With ωB97M-V//ωB97X-D3(BJ), we obtain for gaseous ZnMe(NCO) (name: (isocyanato)(methyl)zinc) (remark: not checked against measurements) a vertical ionization energy of 10.45 eV, an adiabatic ionization energy of 10.22 eV, an adiabatic electron affinity of 0.22 eV and an anion vertical detachment energy of 1.30 eV. Calculations on gaseous SeMe(iPr) (name: isopropyl(methyl)selenium) with ωB97M-V//ωB97X-D3(BJ) yield a vertical ionization energy of 8.09 eV. With PBE0-D3(BJ)//ωB97X-D3(BJ), we obtain for gaseous FeMe (name: methyliron) (remark: not checked against measurements) a vertical ionization energy of 7.02 eV, an adiabatic ionization energy of 7.01 eV, a vertical electron affinity of 0.70 eV, an adiabatic electron affinity of 0.77 eV and an anion vertical detachment energy of 0.82 eV. Calculations on gaseous GeMeI3 (name: triiodo(methyl)germane) with B2GP-PLYP-D3(BJ)//ωB97X-D3(BJ) (remark: not checked against measurements) yield a vertical ionization energy of 9.28 eV, an adiabatic ionization energy (the cation is rearranged) of 8.87 eV and an adiabatic electron affinity of 1.91 eV. With CCSD(T)//ωB97X-D3(BJ), we obtain for gaseous SnH2Et (name: ethyldihydridotin) (remark: not checked against measurements) a vertical ionization energy of 7.76 eV, an adiabatic ionization energy of 7.02 eV, a vertical electron affinity of 1.18 eV, an adiabatic electron affinity of 1.79 eV and an anion vertical detachment energy of 2.18 eV. Calculations on gaseous BMe(AsH3) (name: (arsine)(methyl)boron) with B2GP-PLYP-D3(BJ)//ωB97X-D3(BJ) (remark: not checked against measurements; a ground state's spin is unsure) yield a vertical ionization energy of 7.67 eV and an adiabatic ionization energy of 6.35 eV. With PBE0-D3(BJ)//ωB97X-D3(BJ), we obtain for gaseous ZrF4(PMe3) (name: tetrafluoro(trimethylphosphine)zirconium) (remark: not checked against measurements) a vertical ionization energy of 9.64 eV and an adiabatic ionization energy of 8.28 eV. Calculations on gaseous V(O)H2 (name: dihydridooxovanadium) with r²SCAN-D4//ωB97X-D3(BJ) (remark: not checked against measurements) yield a vertical ionization energy of 9.33 eV, an adiabatic ionization energy (the cation is rearranged) of 7.68 eV, a vertical electron affinity of 1.06 eV, an adiabatic electron affinity of 1.80 eV and an anion vertical detachment energy of 2.07 eV. Calculations on gaseous ICl (name: iodine monochloride) with CCSD(T)//ωB97X-D3(BJ) (remark: not checked against measurements) yield a vertical ionization energy of 9.97 eV, an adiabatic ionization energy of 9.97 eV, a vertical electron affinity of 1.20 eV, an adiabatic electron affinity of 2.38 eV and an anion vertical detachment energy of 3.22 eV. Calculations on gaseous LaBr2(NH2) (name: amidodibromolanthanum) with PBE0-D3(BJ)//ωB97X-D3(BJ) (remark: not checked against measurements) yield a vertical ionization energy of 9.32 eV, an adiabatic ionization energy of 8.50 eV, a vertical electron affinity of 1.00 eV, an adiabatic electron affinity of 1.08 eV and an anion vertical detachment energy of 1.19 eV. Calculations on gaseous HfBr (name: hafnium monobromide) with CCSD(T)//ωB97X-D3(BJ) (remark: not checked against measurements; includes a large, rough spin-orbit shift) yield a vertical ionization energy of 7.11 eV and an adiabatic ionization energy of 7.01 eV. Calculations on gaseous Rh(Me-amd)(CO) (name: carbonyl(N,N'-dimethylacetamidinato)rhodium) with B2GP-PLYP-D3(BJ)//ωB97X-D3(BJ) (remark: not checked against measurements; an electronic state is unsure) yield a vertical ionization energy of 7.39 eV. With PBE0-D3(BJ)//ωB97X-D3(BJ), we obtain for gaseous SiCl2(OSiH3) (name: dichloro(siloxo)silicon) (remark: not checked against measurements) a vertical ionization energy of 8.88 eV, an adiabatic ionization energy of 7.37 eV, a vertical electron affinity of 1.48 eV, an adiabatic electron affinity of 2.55 eV and an anion vertical detachment energy of 3.56 eV. With ωB97M-V//ωB97X-D3(BJ), we obtain for gaseous Ta(NtBu)(OH) (name: (tert-butylimido)(hydroxo)tantalum) (remark: not checked against measurements; spin-contaminated) a vertical ionization energy of 6.83 eV, an adiabatic ionization energy of 6.71 eV, a vertical electron affinity of 0.64 eV, an adiabatic electron affinity of 0.96 eV and an anion vertical detachment energy of 1.40 eV. Calculations on gaseous W(OH)3 (name: trihydroxotungsten) with PBE0-D3(BJ)//ωB97X-D3(BJ) (remark: not checked against measurements; a ground state's spin is unsure) yield a vertical ionization energy of 7.70 eV, an adiabatic ionization energy of 6.46 eV, a vertical electron affinity of 0.59 eV and an adiabatic electron affinity of 0.75 eV. Calculations on gaseous ZrCl2(OMe) (name: dichloro(methoxo)zirconium) with B2GP-PLYP-D3(BJ)//ωB97X-D3(BJ) (remark: not checked against measurements) yield a vertical ionization energy of 7.32 eV, an adiabatic ionization energy of 7.10 eV, a vertical electron affinity of 0.85 eV, an adiabatic electron affinity of 0.91 eV and an anion vertical detachment energy of 0.96 eV. With r²SCAN-D4//ωB97X-D3(BJ), we obtain for gaseous Rh(allyl) (name: (allyl)rhodium) (remark: not checked against measurements) a vertical ionization energy of 6.97 eV, an adiabatic ionization energy of 6.93 eV and a vertical electron affinity of 0.33 eV. With CCSD(T)//ωB97X-D3(BJ), we obtain for gaseous VCl (name: vanadium monochloride) (remark: not checked against measurements; not a one-electron transition, so may not be a spectrum's first strong band) a vertical ionization energy of 7.44 eV. With PBE0-D3(BJ)//ωB97X-D3(BJ), we obtain for gaseous NbCl (name: niobium monochloride) (remark: not checked against measurements) a vertical ionization energy of 7.38 eV, an adiabatic ionization energy of 7.26 eV and a vertical electron affinity of 0.82 eV. Calculations on gaseous Al(SiH3) (name: (silyl)aluminium) with ωB97M-V//ωB97X-D3(BJ) (remark: not checked against measurements) yield a vertical ionization energy of 7.58 eV, an adiabatic ionization energy of 7.34 eV, a vertical electron affinity of 0.47 eV, an adiabatic electron affinity of 0.57 eV and an anion vertical detachment energy of 0.60 eV. Calculations on gaseous BFI (name: fluoroiodoboron) with CCSD(T)//ωB97X-D3(BJ) (remark: not checked against measurements) yield a vertical ionization energy of 8.65 eV, a vertical electron affinity of 1.04 eV, an adiabatic electron affinity of 2.06 eV and an anion vertical detachment energy of 3.12 eV. With ωB97M-V//ωB97X-D3(BJ), we obtain for gaseous Ti(SiMe3)Cl3 (name: trichloro(trimethylsilyl)titanium) (remark: not checked against measurements) a vertical ionization energy of 8.72 eV, an adiabatic ionization energy (the cation is rearranged) of 6.75 eV, a vertical electron affinity of 1.77 eV, an adiabatic electron affinity of 2.40 eV and an anion vertical detachment energy of 2.85 eV. Calculations on gaseous SiH3(nBu) (name: butylsilane) with r²SCAN-D4//ωB97X-D3(BJ) (remark: not checked against measurements) yield a vertical ionization energy of 10.00 eV and an adiabatic ionization energy of 9.18 eV. With B2GP-PLYP-D3(BJ)//ωB97X-D3(BJ), we obtain for gaseous SnO(OH) (name: hydroxooxotin) (remark: not checked against measurements) a vertical ionization energy of 10.27 eV, an adiabatic ionization energy (the cation is rearranged) of 8.81 eV, a vertical electron affinity of 2.68 eV, an adiabatic electron affinity of 2.93 eV and an anion vertical detachment energy of 3.22 eV.